{"compound": "hydroxylated α-Al₂O₃(0001) surface with 15.3 bridging OH groups per nm²", "system": "band of the C-H stretch of CH bonded to two C (the lower in wavenumber of 2 such; 2 modes per cell) at the reacting site after the step O-H* + Hf(MeCp)2Me(OMe) → O-Hf(MeCp)2(OMe)* + CH4, 1.4 nm² per periodic cell", "method": "rev-vdW-DF2", "remark": "such values missed their lab check in r2SCAN+rVV10; the product may have lower forms", "intensity-weighted centroid of the harmonic frequencies [cm⁻¹]": 3092}
{"compound": "α-cristobalite SiO₂(101) with a single-silanol density of 4.9 nm⁻²", "system": "band of the torsion of OH bonded to Si (one mode per cell) at the reacting site before the step O-HfCl3* + N2H4 → O-HfCl2(NHNH2)* + HCl (earlier: HfCl4 binds at O-H and loses Cl as HCl), 1.6 nm² per periodic cell", "method": "DFT-PBEsol", "remark": "such values missed their lab check in r2SCAN+rVV10", "harmonic frequency ω [cm⁻¹]": 529}
{"compound": "gaseous PBr3", "system": "name: phosphorus tribromide", "method": "ωB97X-D3(BJ)", "ω_1 (harmonic, 6 modes in ascending order) [cm⁻¹]": 117, "ω_2 (harmonic, 6 modes in ascending order) [cm⁻¹]": 117, "ω_3 (harmonic, 6 modes in ascending order) [cm⁻¹]": 168, "ω_4 (harmonic, 6 modes in ascending order) [cm⁻¹]": 419, "ω_5 (harmonic, 6 modes in ascending order) [cm⁻¹]": 429, "ω_6 (harmonic, 6 modes in ascending order) [cm⁻¹]": 429}
{"compound": "beta-Ga₂O₃", "space_group": "C2/m, no. 12", "system": "interstitial carbon atom, charge +4, Cs symmetry, local vibrational mode: the highest of 4 found about its light atoms, mainly a stretch of O-C", "method": "PBEsol at r2SCAN's lattice", "remark": "its lab check passed, but had no case like this; further local modes may be missing", "harmonic frequency ω [cm⁻¹]": 1417}
{"compound": "gaseous OBr2", "system": "name: oxygen dibromide", "method": "ωB97X-D3(BJ)", "ω_1 (harmonic, 3 modes in ascending order) [cm⁻¹]": 191, "ω_2 (harmonic, 3 modes in ascending order) [cm⁻¹]": 584, "ω_3 (harmonic, 3 modes in ascending order) [cm⁻¹]": 732}
{"compound": "β-Si₃N₄", "system": "silicon-site hafnium adjacent to silicon-site magnesium, charge -2, C1 but nearly Cs symmetry, local vibrational mode: the 2nd highest of 4, mostly of atoms other than the defect's Mg", "method": "PBEsol at r2SCAN's lattice", "harmonic frequency ω [cm⁻¹]": 1186}
{"compound": "baddeleyite-type HfO₂", "system": "interstitial carbon atom, charge +2, C1 symmetry, local vibrational mode: the highest of 3", "method": "HSE06 at r2SCAN's lattice", "remark": "its lab check passed, but had no case like this", "harmonic frequency ω [cm⁻¹]": 1332}
{"compound": "gaseous CuBr2", "system": "name: copper dibromide", "method": "ωB97X-D3(BJ)", "ω_1 (harmonic, 4 modes in ascending order) [cm⁻¹]": 22, "ω_2 (harmonic, 4 modes in ascending order) [cm⁻¹]": 46, "ω_3 (harmonic, 4 modes in ascending order) [cm⁻¹]": 222, "ω_4 (harmonic, 4 modes in ascending order) [cm⁻¹]": 405}